{"compound": "ZrRhBi", "space_group": "F-43m", "method": "r²SCAN+rVV10", "highest hole effective mass in any crystal direction [m_e]": 0.53, "energy separation between the highest and second-highest valence bands at the VBM k-point [eV]": 0.00, "minimum energy separation to the next conduction band for states near the CBM [eV]": 0.38, "smallest separation ΔE_min to the next band for near-edge hole states [eV]": 0.00, "larger of the average electron and hole effective masses [m_e]": 1.29}
{"compound": "K2Pt3Te4", "space_group": "Fmmm", "method": "r²SCAN+rVV10", "highest hole effective mass in any crystal direction [m_e]": 1.71, "energy separation between the highest and second-highest valence bands at the VBM k-point [eV]": 0.70, "minimum energy separation to the next conduction band for states near the CBM [eV]": 0.80, "smallest separation ΔE_min to the next band for near-edge hole states [eV]": 0.53, "larger of the average electron and hole effective masses [m_e]": 0.53}
{"compound": "Ge3Ir2Te3", "space_group": "R-3", "method": "r²SCAN+rVV10", "highest hole effective mass in any crystal direction [m_e]": 0.12, "energy separation between the highest and second-highest valence bands at the VBM k-point [eV]": 0.97, "minimum energy separation to the next conduction band for states near the CBM [eV]": 0.00, "smallest separation ΔE_min to the next band for near-edge hole states [eV]": 0.90, "highest conduction- or valence-band effective mass m* in any direction [m_e]": 0.41}
{"compound": "InAlTeO6", "space_group": "P312", "method": "r2SCAN", "highest hole effective mass in any crystal direction [m_e]": 17.04, "energy separation between the highest and second-highest valence bands at the VBM k-point [eV]": 0.56}
{"compound": "ReAlSi", "space_group": "Cmcm", "method": "r2SCAN", "highest hole effective mass in any crystal direction [m_e]": 19.44, "valence-band DOS effective mass [m_e]": 0.76, "energy separation between the highest and second-highest valence bands at the VBM k-point [eV]": 0.79, "smallest separation ΔE_min to the next band for near-edge hole states [eV]": 0.71, "contrast between electron and hole directions": 30.6, "larger of the average electron and hole effective masses [m_e]": 0.47}
{"compound": "NaLiBa2Bi2", "space_group": "P-6m2", "method": "r²SCAN+rVV10", "highest hole effective mass in any crystal direction [m_e]": 0.51, "energy separation between the highest and second-highest valence bands at the VBM k-point [eV]": 0.31, "minimum energy separation to the next conduction band for states near the CBM [eV]": 0.88, "smallest separation ΔE_min to the next band for near-edge hole states [eV]": 0.22, "larger of the average electron and hole effective masses [m_e]": 0.34, "contrast between electron and hole directions": 11.9}
{"compound": "Ac3InO6", "space_group": "R-3", "method": "r2SCAN", "highest hole effective mass in any crystal direction [m_e]": 8.61, "energy separation between the highest and second-highest valence bands at the VBM k-point [eV]": 0.13, "minimum energy separation to the next conduction band for states near the CBM [eV]": 1.79, "smallest separation ΔE_min to the next band for near-edge hole states [eV]": 0.00, "abs(Ec↑ − Ec↓) [eV]": 0.00, "absolute VBM offset between spin channels [eV]": 0.00}
{"compound": "CuTe2I", "space_group": "P21/c", "method": "r²SCAN+rVV10", "highest hole effective mass in any crystal direction [m_e]": 2.13, "energy separation between the highest and second-highest valence bands at the VBM k-point [eV]": 0.25, "minimum energy separation to the next conduction band for states near the CBM [eV]": 0.00, "smallest separation ΔE_min to the next band for near-edge hole states [eV]": 0.00, "average in-plane electron effective mass [m_e]": 1.19}
{"compound": "calcite-type indium borate", "space_group": "R-3c", "method": "r2SCAN", "highest hole effective mass in any crystal direction [m_e]": 4.03, "energy separation between the highest and second-highest valence bands at the VBM k-point [eV]": 0.57, "minimum energy separation to the next conduction band for states near the CBM [eV]": 3.39, "smallest separation ΔE_min to the next band for near-edge hole states [eV]": 0.19}
{"compound": "InSb2S4I", "space_group": "C2/m", "method": "r²SCAN+rVV10", "highest hole effective mass in any crystal direction [m_e]": 3.16, "energy separation between the highest and second-highest valence bands at the VBM k-point [eV]": 0.07, "minimum energy separation to the next conduction band for states near the CBM [eV]": 0.27, "smallest separation ΔE_min to the next band for near-edge hole states [eV]": 0.00, "minimum in-plane me* [m_e]": 0.17, "intralayer anisotropy factor of me* (largest/smallest)": 7.6}
{"compound": "Hg2WO4 (mercurous tungstate)", "space_group": "P2/c", "method": "r²SCAN+rVV10", "highest hole effective mass in any crystal direction [m_e]": 4.76, "energy separation between the highest and second-highest valence bands at the VBM k-point [eV]": 0.87, "minimum energy separation to the next conduction band for states near the CBM [eV]": 0.33, "smallest separation ΔE_min to the next band for near-edge hole states [eV]": 0.68, "abs(Ec↑ − Ec↓) [eV]": 0.00, "absolute VBM offset between spin channels [eV]": 0.00}
{"compound": "BaSrCa2Te4", "space_group": "P63/mmc", "method": "r²SCAN+rVV10", "highest hole effective mass in any crystal direction [m_e]": 0.93, "energy separation between the highest and second-highest valence bands at the VBM k-point [eV]": 0.20, "minimum energy separation to the next conduction band for states near the CBM [eV]": 0.00, "smallest separation ΔE_min to the next band for near-edge hole states [eV]": 0.10}
{"compound": "NaNbO2", "space_group": "P63/mmc", "method": "r2SCAN", "highest hole effective mass in any crystal direction [m_e]": 1.41, "energy separation between the highest and second-highest valence bands at the VBM k-point [eV]": 0.48, "minimum energy separation to the next conduction band for states near the CBM [eV]": 0.04, "smallest separation ΔE_min to the next band for near-edge hole states [eV]": 0.23, "larger of the average electron and hole effective masses [m_e]": 1.56}
{"compound": "InTe (indium monotelluride)", "space_group": "C2/m", "method": "r²SCAN+rVV10", "highest hole effective mass in any crystal direction [m_e]": 1.86, "energy separation between the highest and second-highest valence bands at the VBM k-point [eV]": 0.24, "minimum energy separation to the next conduction band for states near the CBM [eV]": 0.17, "smallest separation ΔE_min to the next band for near-edge hole states [eV]": 0.05, "hole effective mass averaged in the layer plane [m_e]": 0.77, "expt.": "InTe (tetragonal, I4/mcm): hole mass 0.26 m_e"}
{"compound": "CsSnI2Cl", "space_group": "Pnma", "method": "r²SCAN+rVV10", "highest hole effective mass in any crystal direction [m_e]": 0.25, "energy separation between the highest and second-highest valence bands at the VBM k-point [eV]": 0.85, "minimum energy separation to the next conduction band for states near the CBM [eV]": 0.04, "smallest separation ΔE_min to the next band for near-edge hole states [eV]": 0.72, "abs(Ec↑ − Ec↓) [eV]": 0.00, "absolute VBM offset between spin channels [eV]": 0.00}
{"compound": "Rb3Sb2Br9", "space_group": "P-3m1", "method": "r²SCAN+rVV10", "highest hole effective mass in any crystal direction [m_e]": 2.08, "energy separation between the highest and second-highest valence bands at the VBM k-point [eV]": 1.52, "minimum energy separation to the next conduction band for states near the CBM [eV]": 0.26, "smallest separation ΔE_min to the next band for near-edge hole states [eV]": 1.30}
{"compound": "ZrO2 (zirconia)", "space_group": "P42/nmc", "method": "r2SCAN", "highest hole effective mass in any crystal direction [m_e]": 3.85, "energy separation between the highest and second-highest valence bands at the VBM k-point [eV]": 0.18, "minimum energy separation to the next conduction band for states near the CBM [eV]": 0.45, "smallest separation ΔE_min to the next band for near-edge hole states [eV]": 0.00}
{"compound": "SrCu2O2", "space_group": "I41/amd", "method": "r²SCAN+rVV10", "highest hole effective mass in any crystal direction [m_e]": 5.20, "energy separation between the highest and second-highest valence bands at the VBM k-point [eV]": 0.00, "minimum energy separation to the next conduction band for states near the CBM [eV]": 0.09, "smallest separation ΔE_min to the next band for near-edge hole states [eV]": 0.00, "abs(Ec↑ − Ec↓) [eV]": 0.00, "absolute VBM offset between spin channels [eV]": 0.00}
{"compound": "SrMn2P2", "space_group": "P-3m1", "method": "r²SCAN+rVV10", "highest hole effective mass in any crystal direction [m_e]": 1.71, "energy separation between the highest and second-highest valence bands at the VBM k-point [eV]": 0.00, "minimum energy separation to the next conduction band for states near the CBM [eV]": 1.07, "smallest separation ΔE_min to the next band for near-edge hole states [eV]": 0.00, "abs(Ec↑ − Ec↓) [eV]": 0.00, "absolute VBM offset between spin channels [eV]": 0.00}
{"compound": "SrPbS2", "space_group": "P4/mmm", "method": "r2SCAN", "highest hole effective mass in any crystal direction [m_e]": 0.19, "energy separation between the highest and second-highest valence bands at the VBM k-point [eV]": 1.66, "minimum energy separation to the next conduction band for states near the CBM [eV]": 0.38, "smallest separation ΔE_min to the next band for near-edge hole states [eV]": 1.56, "average effective mass of the heavier carrier (r2SCAN) [m_e]": 0.20}
{"compound": "Ga6P5SCl", "space_group": "Pmn21", "method": "r²SCAN+D4", "remark": "or more", "highest hole effective mass in any crystal direction [m_e]": 50}
{"compound": "InSBr", "space_group": "Pmmn", "method": "r²SCAN+rVV10", "highest hole effective mass in any crystal direction [m_e]": 44.58, "energy separation between the highest and second-highest valence bands at the VBM k-point [eV]": 0.42, "minimum energy separation to the next conduction band for states near the CBM [eV]": 0.00, "smallest separation ΔE_min to the next band for near-edge hole states [eV]": 0.35, "average in-plane electron effective mass [m_e]": 0.44}
{"compound": "BaAg2GeS4", "space_group": "I-42m", "method": "r²SCAN+rVV10", "highest hole effective mass in any crystal direction [m_e]": 0.89, "energy separation between the highest and second-highest valence bands at the VBM k-point [eV]": 1.57, "minimum energy separation to the next conduction band for states near the CBM [eV]": 1.89, "smallest separation ΔE_min to the next band for near-edge hole states [eV]": 1.40, "highest conduction- or valence-band effective mass m* in any direction [m_e]": 0.89}
{"compound": "CaMgSn2O6", "space_group": "R3", "method": "r2SCAN", "highest hole effective mass in any crystal direction [m_e]": 7.30, "energy separation between the highest and second-highest valence bands at the VBM k-point [eV]": 0.20, "minimum energy separation to the next conduction band for states near the CBM [eV]": 3.38, "smallest separation ΔE_min to the next band for near-edge hole states [eV]": 0.02, "abs(Ec↑ − Ec↓) [eV]": 0.00, "absolute VBM offset between spin channels [eV]": 0.00}
{"compound": "NaMn2AuP2", "space_group": "I4mm", "method": "r²SCAN+rVV10", "highest hole effective mass in any crystal direction [m_e]": 1.61, "energy separation between the highest and second-highest valence bands at the VBM k-point [eV]": 0.22, "minimum energy separation to the next conduction band for states near the CBM [eV]": 0.35, "smallest separation ΔE_min to the next band for near-edge hole states [eV]": 0.13}
{"compound": "BiTeI (bismuth telluroiodide)", "space_group": "Pnma", "method": "r²SCAN+rVV10", "highest hole effective mass in any crystal direction [m_e]": 1.56, "energy separation between the highest and second-highest valence bands at the VBM k-point [eV]": 0.10, "minimum energy separation to the next conduction band for states near the CBM [eV]": 0.00, "smallest separation ΔE_min to the next band for near-edge hole states [eV]": 0.00, "highest conduction- or valence-band effective mass m* in any direction [m_e]": 1.56, "maximum DOS mass md* of the two carrier types [m_e]": 1.87}
{"compound": "TlFeO2", "space_group": "I-42d", "method": "r2SCAN", "highest hole effective mass in any crystal direction [m_e]": 9.93, "energy separation between the highest and second-highest valence bands at the VBM k-point [eV]": 0.44, "minimum energy separation to the next conduction band for states near the CBM [eV]": 0.27, "smallest separation ΔE_min to the next band for near-edge hole states [eV]": 0.20}
{"compound": "PbCN2 (lead cyanamide)", "space_group": "Pnma", "method": "r²SCAN+rVV10", "highest hole effective mass in any crystal direction [m_e]": 2.21, "energy separation between the highest and second-highest valence bands at the VBM k-point [eV]": 0.54, "minimum energy separation to the next conduction band for states near the CBM [eV]": 0.00, "smallest separation ΔE_min to the next band for near-edge hole states [eV]": 0.00, "limited electron DOS mass [m_e]": 0.89}
{"compound": "AgMgScCl6", "space_group": "P312", "method": "r²SCAN+rVV10", "highest hole effective mass in any crystal direction [m_e]": 3.02, "valence-band DOS effective mass [m_e]": 9.39, "energy separation between the highest and second-highest valence bands at the VBM k-point [eV]": 0.00, "smallest separation ΔE_min to the next band for near-edge hole states [eV]": 0.00}
{"compound": "Tl2IBr", "space_group": "Cmcm", "method": "r²SCAN+rVV10", "highest hole effective mass in any crystal direction [m_e]": 8.23, "energy separation between the highest and second-highest valence bands at the VBM k-point [eV]": 0.22, "minimum energy separation to the next conduction band for states near the CBM [eV]": 0.19, "smallest separation ΔE_min to the next band for near-edge hole states [eV]": 0.00, "hole effective mass averaged in the layer plane [m_e]": 0.32}
{"compound": "BiCuS2", "space_group": "Pnma", "method": "r²SCAN+D4", "highest hole effective mass in any crystal direction [m_e]": 3.94, "energy separation between the highest and second-highest valence bands at the VBM k-point [eV]": 0.05, "hole Fermi surface complexity factor": 1.8}
{"compound": "PdGeS3", "space_group": "C2/m", "method": "r²SCAN+rVV10", "highest hole effective mass in any crystal direction [m_e]": 1.59, "energy separation between the highest and second-highest valence bands at the VBM k-point [eV]": 0.22, "minimum energy separation to the next conduction band for states near the CBM [eV]": 0.19, "smallest separation ΔE_min to the next band for near-edge hole states [eV]": 0.11}